DFT results

Compound & Symmetry & System & Functional & Remark & Result \\
\hline
copper & Fm-3m, No. 225 & freestanding 0.76 nm thick membrane with (110) surface orientation, made, slab of 6 atomic layers, ordered O adlayer (5.5 atoms/nm²) on the top surface, 300 K, transport along [1-10] & r²SCAN & not checked against measurements & ballistic electrical conductance per unit transverse length 7.32 G₀/nm; specific ballistic conductance G_b/A 0.747 ×10¹⁵ S/m²; ratio of ballistic conductance per cross-sectional area to that of the bulk 0.636; bulk-normalized conductivity (CRTA, same τ as bulk) 0.366; fraction of the adsorbate-free film's ballistic conductance along the same lattice direction 0.562 \\
nickel monoaluminide & Pm-3m, No. 221 & freestanding 0.72 nm thick membrane with (100) surface orientation, made, 5 atomic planes, Al termination on each side, ordered F adsorption on the top surface at 6.1 atoms nm⁻², [011] transport at 300 K & PBEsol on rescaled r²SCAN geometries & not checked against measurements & ballistic electrical conductance per unit transverse length 7.87 G₀/nm; specific ballistic conductance G_b/A 0.852 ×10¹⁵ S/m²; ratio of ballistic conductance per cross-sectional area to that of the bulk 0.826; bulk-normalized conductivity (CRTA, same τ as bulk) 0.873 \\
molybdenum phosphide & P-6m2, No. 187 & freestanding 0.8 nm thick membrane with (0001) surface orientation, made, 5 atomic planes, Mo termination on each side, ordered O adsorption on the top surface at 5.5 atoms nm⁻², [1-100] transport at 300 K & RPBE on rescaled r²SCAN geometries & not checked against measurements & ballistic electrical conductance per unit transverse length 6.59 G₀/nm; specific ballistic conductance G_b/A 0.638 ×10¹⁵ S/m²; ratio of ballistic conductance per cross-sectional area to that of the bulk 1.07; bulk-normalized conductivity (CRTA, same τ as bulk) 0.479 \\
Mo & Im-3m & free-standing 1.37 nm thick (111) film, 15 atomic layers, 300 K, current along [10-1] & r²SCAN & not checked against measurements & conductance per unit width in the ballistic limit (Fermi energy shifted by -0.2 eV) 10.8 G₀/nm; conductance per unit width in the ballistic limit (Fermi energy shifted by -0.1 eV) 8.67 G₀/nm; conductance per unit width in the ballistic limit (Fermi energy shifted by +0.1 eV) 7.61 G₀/nm; conductance per unit width in the ballistic limit (Fermi energy shifted by +0.2 eV) 6.96 G₀/nm \\
nickel monosilicide & Pnma, No. 62 & freestanding 3 nm thick membrane with (010) surface orientation, made, 18 atomic layers thick, [100] transport direction, T = 300 K & RPBE on rescaled r²SCAN geometries & not checked against measurements & conductance per unit width in the ballistic limit (Fermi energy shifted by -0.2 eV) 20.4 G₀/nm; conductance per unit width in the ballistic limit (Fermi energy shifted by -0.1 eV) 21.0 G₀/nm; conductance per unit width in the ballistic limit (Fermi energy shifted by +0.1 eV) 23.6 G₀/nm; conductance per unit width in the ballistic limit (Fermi energy shifted by +0.2 eV) 24.3 G₀/nm \\
iridium & Fm-3m, No. 225 & freestanding 1.16 nm thick membrane with (100) surface orientation, made, 6 atomic layers thick, [001] transport direction, T = 300 K & RPBE on rescaled r²SCAN geometries & not checked against measurements & conductance per unit width in the ballistic limit (Fermi energy shifted by -0.2 eV) 26.6 G₀/nm; conductance per unit width in the ballistic limit (Fermi energy shifted by -0.1 eV) 26.6 G₀/nm; conductance per unit width in the ballistic limit (Fermi energy shifted by +0.1 eV) 24.4 G₀/nm; conductance per unit width in the ballistic limit (Fermi energy shifted by +0.2 eV) 24.7 G₀/nm \\
ruthenium & P6_3/mmc, No. 194 & freestanding 1.17 nm thick membrane with (10-10) surface orientation, made, 10 atomic planes, top and bottom Ru-terminated and truncated 0.78 Å above the next plane, [0001] transport at 300 K & RPBE on rescaled r²SCAN geometries & not checked against measurements; functionals differ widely on its moments & conductance per unit width in the ballistic limit (Fermi energy shifted by -0.2 eV) 16.1 G₀/nm; conductance per unit width in the ballistic limit (Fermi energy shifted by -0.1 eV) 17.0 G₀/nm; conductance per unit width in the ballistic limit (Fermi energy shifted by +0.1 eV) 15.7 G₀/nm; conductance per unit width in the ballistic limit (Fermi energy shifted by +0.2 eV) 16.8 G₀/nm \\
ruthenium aluminide & Pm-3m, No. 221 & freestanding 0.63 nm thick membrane with (110) surface orientation, made, slab of 3 atomic layers, ordered O adlayer (7.9 atoms/nm²) on the top surface, 300 K, transport along [001] & PBEsol on rescaled r²SCAN geometries & not checked against measurements; functionals differ widely on its moments & ballistic electrical conductance per unit transverse length 9.71 G₀/nm; specific ballistic conductance G_b/A 1.19 ×10¹⁵ S/m²; ratio of ballistic conductance per cross-sectional area to that of the bulk 0.931; bulk-normalized conductivity (CRTA, same τ as bulk) 0.657; fraction of the adsorbate-free film's ballistic conductance along the same lattice direction 1.10 \\